First-principles data

We ran r²SCAN on Rh(Ru) in cubic RuAl (Pm-3m, no. 221) (remark: not checked against measurements) and found that its relative formation energy of Rh (most stable site = 0) under extreme Ru-rich conditions, at which a native defect forms at no energy cost is 0.00 eV, its relative formation energy of Rh (most stable site = 0) under extreme Al-rich conditions, at which a native defect forms at no energy cost is 0.00 eV and its formation energy above that of the most favorable Rh site, for chemical potentials at the middle of their allowed range is 0.00 eV.
When Rh(Ni) in cubic NiAl (Pm-3m, no. 221) is calculated with RPBE (remark: not checked against measurements), the relative formation energy of Rh (most stable site = 0) under extreme Ni-rich conditions, at which a native defect forms at no energy cost is 0.00 eV, the relative formation energy of Rh (most stable site = 0) under extreme Al-rich conditions, at which a native defect forms at no energy cost is 0.00 eV and the formation energy above that of the most favorable Rh site, for chemical potentials at the middle of their allowed range is 0.00 eV.